Computed values

a Hf4GaSnN2(11-20) slab (P-6m2) (thickness t = 8.0 Å) was studied in r2SCAN+SOC, where its electron work function equals 3.47 eV.
SrCa5Sn10 (Amm2) was studied in r2SCAN, where its K_0 equals 38 GPa.
Sr2Ir3CuGe4 (C222) was studied in r2SCAN, where its lattice constant a equals 6.095 Å, its cell parameter along the b axis equals 6.140 Å and its unit-cell edge length c equals 10.10 Å.
Within PBEsol, a Pd-on-W substitution (site 2 of 2) in TiW2NbO8 (Pmm2) (1-in-4 replacement) is found to have a lattice constant a of 3.925 Å, a cell parameter along the b axis of 6.385 Å, a unit-cell edge length c of 8.752 Å, a ⟨d_NN⟩ (dopant site, 5-fold coordination) of 2.481 Å and a ΔV_atom/V_atom of 5.461 %.
a CoPt3Ni3(010) slab (Imm2) (thickness t = 9.0 Å) was studied in r2SCAN, where its surface formation energy equals 2.23 J/m^2.
Within r2SCAN+rVV10, a P-on-O substitution (next to 1 Ni and 2 W) in wolframite NiWO4 (1-in-16 replacement) (remark: not the ground state) is found to have a net spin magnetization integrated over the cell of 7 μB and a max. atomic spin moment m_s of 1.589 μB.
Within LDA, the (10-10) surface of Ca2YGa6 (P6/mmm) (19.0 Å film) is found to have a surface formation energy of 1.25 J/m^2.
A Ni-on-Al substitution in Zr2FeAl3 (P6_3/mmc) (1-in-18 replacement) was studied in PBEsol (remark: not the ground state; doubtful), where its lattice constant a equals 5.184 Å, its unit-cell edge length c equals 8.275 Å, its ⟨d_NN⟩ (dopant site, 12-fold coordination) equals 2.761 Å and its ΔV_atom/V_atom equals -0.932 %.
Ti2NbC (C2/m) was studied in PET-OMat-S (machine-learned potential), where its K_0 equals 140 GPa.
Within PBEsol, a La-on-Sr substitution in SrO2 (Cmcm) (1-in-12 replacement) is found to have a calculated occupied-unoccupied gap of 0.947 eV.
Within r2SCAN, a neutral vacant Ba site in Ba2Au2SnAs (P-6m2) (vs. pure elements, 24 atoms/cell) is found to have a defect formation energy of 4.03 eV.
an AgCuIn2S4(100) slab (I-42m) (thickness t = 5.6 Å) was studied in r2SCAN, where its surface formation energy equals 0.59 J/m^2.
Within r2SCAN, the (110) surface of Fe5WSi4 (P4/mmm) (7.7 Å film) (remark: doubtful: it includes the strain energy of another functional's geometry) is found to have a surface formation energy of 2.50 J/m^2.
ScHfRuCo (P4mm) was studied in r2SCAN, where its DOS within ~0.4 eV of E_F equals 0.355 states/eV per atom, its spin polarization ratio near the Fermi energy equals 27.29 % and its max. atomic spin moment m_s equals 1.139 μB.
A (100)-oriented film of Y4ScSb5 (thickness ≈ 14 Å, indexed as {310} in the underlying cubic cell, Lu substituted for the outermost Y) was studied in PBEsol, where its electron work function equals 4.32 eV.
Within mBEEF, the (100) surface of LaRhNP (P4/nmm) (3.9 Å film) is found to have a calculated bandgap energy of 0.20 eV.
Within HSE06, Mg3Ni2PdGa3 (P-6) is found to have a DOS within ~0.4 eV of E_F of 0.290 states/eV per atom.
Within MS-B86bl, an YSc2PtGa3Ge2(010) slab (Amm2) (thickness t = 17.8 Å) (remark: doubtful: it includes the strain energy of another functional's geometry) is found to have a surface formation energy of 0.92 J/m^2.
A (001) film of Au2Cu3 (about 15 Å thick, with Pd for the outermost Au) was studied in PBEsol, where its electron work function equals 4.73 eV.
Within LDA, YAgS2 (P2_12_12_1) (remark: doubtful: it includes the strain energy of another functional's geometry) is found to have an enthalpy of formation of -1.42 eV atom⁻¹.
Within LDA (VWN), U2SiGeO8 (I-4) is found to have a net spin moment of 0.33 μB per atom.
Pt substituting for Ir (4-fold site) in BaIr2Sn2 (Cmme) (1 in 12) was studied in optB88-vdW (remark: doubtful: it includes the strain energy of another functional's geometry), where its substitutional energy equals -0.69 eV.
A Cd-on-Ti substitution in L12 TiAl3 (Pm-3m) (1-in-8 replacement) was studied in PBEsol, where its substitutional energy equals 2.59 eV.
Within PBEsol, a (110)-oriented film of Ti4FeNi (~8 Å thick) is found to have a lattice constant a of 4.182 Å, a cell parameter along the b axis of 9.508 Å, an average nearest-neighbour interatomic distance of 2.430 Å and a separation of the outermost nuclei along the surface normal of 6.221 Å.